Simulation summary

compound & system & functional & remark & initial-state gallium 1s core-electron binding energy minus its mean value in the film without defects [eV] & change in the atom's initial-state Ga 1s binding energy on introducing the defect [eV] \\
\hline
amorphous phase of In-Ga-Zn-O with 3:2:1 cation stoichiometry & Ga atom (bonded to 4 O; 3.70 Å from the defect) at an O vacancy (charge +2; the missing O was bonded to 3 In and 1 Ga; nearest metals In at 2.1 Å, In at 2.5 Å, In at 2.5 Å, Ga at 2.8 Å and Ga at 3.7 Å) & r2SCAN & not checked against measurements; a learned potential made the glass; without the cell's charged background, about 0.2 eV higher per unit of positive charge; with the core hole its sign may differ & -0.01 & -0.14 \\